Computed values

* shorted BaTiO3 FeCAP (P4mm phase, (001) orientation) with LaO-terminated LaNiO3(001) on both sides, 17 cation planes thick, ending in TiO2, cubic perovskite LaNiO3 strained to fit the film, abrupt single-domain model, at the interface that the polarization points toward: r2SCAN+rVV10 (remark: not checked against measurements) N_contacts/A for Ti(film)–La(electrode) 25.4 per nm², d_min(Ti_film–La_electrode) 3.49 Å, average Ti–La contact length (Ti in the film, La in the electrode) 3.49 Å, N_contacts/A for Ba(film)–La(electrode) 6.4 per nm², d_min(Ba_film–La_electrode) 4.11 Å, average Ba–La contact length (Ba in the film, La in the electrode) 4.11 Å